First-principles data

| Formula | Space group | Functional | Result |
|---|---|---|---|
| Sr3Sb2O8 | R-3m, rhombohedral | HISS+SOC | cell volume per atom 15.6 Å^3/atom |
| Mg3Pd2AuGa3 | P-62m, hexagonal | LDA | theoretical Eg 0.00 eV |